Computed values

compound	space group	system	theory	result
Ca$_2$LaBiO$_6$	C2/m, no. 12	on the lattice of Ca2LaNbO6	r2SCAN meta-GGA	mean distance to the nearest neighbour 2.138 Å; mean distance from the Bi site to its 6 nearest neighbours 2.075 Å
SrNiSiN	P4/nmm	on the lattice of SrNiGeN	r2SCAN meta-GGA	mean distance to the nearest neighbour 2.109 Å; mean distance from the Si site to its first shell of neighbours 1.705 Å
ZB indium phosphide	-	+2% biaxial strain in the (110) plane, other dimensions held	HSE06 hybrid DFT	mean distance to the nearest neighbour 2.583 Å; shortest distance from P to its first shell of neighbours 2.583 Å; longest distance from P to its first shell of neighbours 2.597 Å
V$_3$B$_4$	Immm, no. 71	+2% uniaxial strain along [100], other dimensions held	r2SCAN meta-GGA	mean distance to the nearest neighbour 1.961 Å; shortest distance from V to its first shell of neighbours 2.203 Å; longest distance from V to its first shell of neighbours 2.347 Å